First-principles data

Formula, System, Method, Remark, Result
wurtzite GaN co-doped with Zn (4.17% of cation sites) and Hf (4.17% of cation sites), "zero stress, single Ga44Zn2Hf2N48 SQS, monodomain state", GGA-PBEsol, the same calculation in r2SCAN+rVV10 missed its lab check, "piezoelectric coefficient d33 3.3 pm/V; piezoelectric coefficient d31 -1.7 pm/V; piezoelectric coefficient d15 -3.3 pm/V; effective thin-film piezoelectric constant d33,f, clamped in plane, along c 2.39 pm/V"
polar o-ZrO2 co-doped on the cation sublattice with Sc (6.25%) and Nb (6.25%), "0 GPa, Zr28Sc2Nb2O64 quasirandom supercell, single configuration, single domain, 1-axis on the long axis, 3-axis on the polarization vector as defined from cubic fluorite", r²SCAN, not checked against measurements, "piezoelectric coefficient d33 -1.8 pm/V; piezoelectric coefficient d31 -5.1 pm/V; piezoelectric coefficient d32 -3.0 pm/V; piezoelectric coefficient d15 -4.5 pm/V; piezoelectric coefficient d24 9.1 pm/V; effective thin-film piezoelectric constant d33,f, clamped in plane, along c -4.06 pm/V"